Formula, Case, Method, Remark, Number of contacts per unit area between film Hf and electrode Ti atoms [per nm²], Length of the shortest contact between hafnium in the film and titanium in the electrode [Å], Average length of interfacial contacts between Hf atoms of the film and Ti atoms of the electrode [Å]
"shorted FeCAP made of (001)-oriented Pca21 Hf0.5Zr0.5O2 and (111)-oriented, titanium-terminated TiN electrodes", "8 cation planes thick, ordered alloy, rock-salt TiN strained to fit the film, single domain, polarization counted from cubic fluorite, with Al in place of all the outermost cations and 1/2 O removed for each outermost cation at its top interface, polarized toward the top interface, at the interface that the polarization points away from", r²SCAN+rVV10, not checked against measurements; an interface reacted, 12.6, 2.93, 3.40